PET-MAD-S 1.6 (machine-learned potential) gives YZnIn (space group P-6m2) a V/N of 23 Å³ per atom.
DFT-PBEsol predicts that BeCd3Se2Te2 (space group Pmm2, #25) has a ρ of 5.650 g cm⁻³, an average distance from each atom to its closest neighbor of 2.582 angstrom, an a of 4.226 angstrom, a b-axis lattice constant of 4.270 angstrom, a unit cell dimension c of 12.37 angstrom and an average of the 4 shortest interatomic distances from the Cd site of 2.705 angstrom.